crystal & case & functional & remark & ΔBE_i(Co 2p3/2) vs. gas-phase Co(CO)$_3$(NO), Co bonded to N and 3 C [eV] \\
\hline
β-Si3N4(0001) with 6.0 NH2 and 6.0 NH per nm² & Co atom (in C2CoNO3; bonded to N and 2 C, and to N of the surface) of the adsorbed product of the step Co(CO)3(NO) → Co(CO)2(NO)* + CO, coverage 0.67 per nm² & r2SCAN ΔSCF on r2SCAN+rVV10 geometries & not checked against measurements; the product may have lower forms; less sure for a transition metal in a compound & -2.22 \\